First-principles data

| formula | system | method | remark | standard reduction potential on the SHE scale [V] |
|---|---|---|---|---|
| the aqueous half-reaction [Cu(H2PO2)(H2O)5]⁺ + e⁻ ⇌ [Cu(H2PO2)(H2O)2] + 3 H2O | ligand, in any protonation state: hypophosphite | PBE0-D3(BJ)/SMD//B3LYP-D4 with 12 explicit outer waters | the method's mean absolute error on like measurements is 0.19 V | 0.28 |
| aqueous redox couple [Cu(C3H5O3)(H2O)4]⁺/[Cu(C3H5O3)(H2O)2], written as [Cu(C3H5O3)(H2O)4]⁺ + e⁻ ⇌ [Cu(C3H5O3)(H2O)2] + 2 H2O | ligand, in any protonation state: L-lactate | r2SCAN-D4/SMD//B3LYP-D4 with 12 explicit outer waters | the method's mean absolute error on like measurements is 0.30 V | 0.06 |
| aqueous half-reaction [As(C6H4O2)(OH)4]⁻ + 2 e⁻ ⇌ [AsO2(C6H4O2)]³⁻ + 2 H2O | ligand, in any protonation state: catecholate | ωB97M-V/SMD//B3LYP-D4 with no outer waters and a literature proton hydration energy | this method missed its lab check; the method's mean absolute error on like measurements is 0.49 V | -0.79 |
| one-electron reductive loss of H2O from aqueous [CeF4(H2O)4] giving [CeF4(H2O)3]⁻ | - | r2SCAN-D4/SMD//B3LYP-D4 with no outer waters and a literature proton hydration energy | the same calculation in ωB97M-V/SMD missed its lab check; the method's mean absolute error on like measurements is 0.26 V; Ce's f orbital was held fixed, which can move it by several kJ/mol | -0.41 |
| [TiF(OH)(H2O)4]²⁺/[TiF(OH)(H2O)4]⁺ redox pair in water | - | ωB97M-V/SMD//B3LYP-D4 with 12 explicit outer waters | the method's mean absolute error on like measurements is 0.19 V; a structure keeps a stray imaginary mode | 0.25 |
| aqueous half-reaction [GeF2(OH)2(H2O)2] + 2 e⁻ ⇌ [GeOF2]²⁻ + 3 H2O | - | ωB97M-V/SMD//B3LYP-D4 with no outer waters and a literature proton hydration energy | this method missed its lab check; the method's mean absolute error on like measurements is 0.49 V | -0.73 |